Simulation summary

When 4L GaSe (AbbA/BaaB/AccA/CaaC) (sites labeled bottom to top, uppercase for anions and lowercase for cations) is calculated with DFT-LDA (remark: not checked against measurements), the a (constrained to the monolayer lattice constant aML) is 3.706 Å, the electrostatic potential of the top vacuum region relative to the bottom one is -30.2 mV and the perpendicular 2D polarization P⊥ (positive from bottom to top) is -0.267 pC/m.
When a one-layer AgInP2Se6 sheet adopting the CuInP2S6 structure (P↓, relaxed from a polar initial configuration) is calculated with DFT (PBEsol) (remark: not checked against measurements; it has no polar well), the a-axis lattice constant is 6.446 Å, the vertical distance between the topmost and bottommost atoms is 3.52 Å and the electrostatic potential step ΔV (upper minus lower vacuum) is 0.000 V.
We ran rev-vdW-DF2 on In2SeTe (GaSe structure) bilayer, layers ordered Te-In-In-Se then Se-In-In-Te going up, under AbbA BccB → AbbA CaaC sliding (sites labeled bottom to top, uppercase for anions and lowercase for cations) (remark: not checked against measurements) and found that its a (constrained to the monolayer lattice constant aML) is 4.183 Å, its change in the electrostatic potential step (top vacuum minus bottom vacuum) is -40.7 mV, its 2D switchable OOP polarization (half the absolute change in dipole moment per area) is 0.180 pC/m, its single-layer 2D elastic constant C11 is 46.5 N/m and its single-layer 2D elastic constant C12 is 11.9 N/m.
When a bilayer of WSSe (Se-W-S from the bottom) on WSSe (S-W-Se from the bottom) sliding from AbA BcB to AbA CaC stacking (at -4% biaxial strain, sites lettered from the bottom, anions in capitals) is calculated with DFT-LDA (remark: not checked against measurements), the lattice constant (fixed at the monolayer value under this strain) is 3.063 Å, the change in the electrostatic potential step (top vacuum minus bottom vacuum) is 54.2 mV, the 2D switchable OOP polarization (half the absolute change in dipole moment per area) is 0.240 pC/m, the energy barrier for interlayer sliding is 12.91 meV per unit cell, the energy barrier per unit area for interlayer sliding is 1.589 meV/Å^2 and the peak interlayer shear stress τ_max is 457 MPa.
When 6-layer WSe2 film, AbA–CaC–BcB–CaC–AbA–BcB stacked from the bottom (sites labeled bottom to top, uppercase for anions and lowercase for cations) is calculated with optB86b-vdW (remark: not checked against measurements), the a (constrained to the monolayer lattice constant aML) is 3.297 Å, the electrostatic potential of the top vacuum region relative to the bottom one is -50.9 mV and the perpendicular 2D polarization P⊥ (positive from bottom to top) is -0.451 pC/m.
When a 6-layer stack of BN in Ab Bc Ab Bc Ca Ab stacking (sites labeled bottom to top, uppercase for anions and lowercase for cations) is calculated with optB86b-vdW (remark: not checked against measurements), the a (constrained to the monolayer lattice constant aML) is 2.510 Å, the electrostatic potential of the top vacuum region relative to the bottom one is 431.2 mV and the perpendicular 2D polarization P⊥ (positive from bottom to top) is 3.818 pC/m.